Computed values

r2SCAN run on chlorine at the Σ9 (221)[1-10] symmetric tilt grain boundary in fcc rhodium, substitutional at the most open Rh site, one solute per 0.87 nm² (remark: this method missed its lab check) finished: impurity segregation energy with respect to the substitutional position in bulk Rh (negative = attractive) = -1.24 eV